Computed values

Q: What does DFT (r2SCAN) give for Rb2KInBr4 (P2/m) (-1% uniaxial strain along [001]) (remark: without LO-TO splitting)?
A: The top zone-centre optical mode is 119 1/cm.

Q: What does DFT (r2SCAN) give for IrPt2 (Immm, no. 71) (remark: without LO-TO splitting)?
A: The top zone-centre optical mode is 162 1/cm.

Q: What does DFT (r2SCAN) give for MgCu2SnSSe3 (Cm) (remark: without LO-TO splitting)?
A: The top zone-centre optical mode is 333 1/cm.

Q: What does vdW-DF2 give for TiTe2 (P63/mmc, no. 194) (remark: without LO-TO splitting)?
A: The top zone-centre optical mode is 229 1/cm.

Task: estimate the EAM (force field) result for TaMo5 (P2/m, no. 10) (-1% [100] uniaxial strain) (remark: without LO-TO splitting).
Answer: top zone-centre optical mode 271 1/cm

Task: estimate the rVV10 result for PtPdS4 (P21/c, no. 14) (remark: without LO-TO splitting).
Answer: top zone-centre optical mode 424 1/cm

Task: estimate the DFT (r2SCAN) result for HgIn4Sb4S (R3m, no. 160) (remark: without LO-TO splitting).
Answer: top zone-centre optical mode 299 1/cm

Task: estimate the r2SCAN+D3(BJ)-ATM result for LaAlO3 (Imma, no. 74) (remark: without LO-TO splitting).
Answer: top zone-centre optical mode 776 1/cm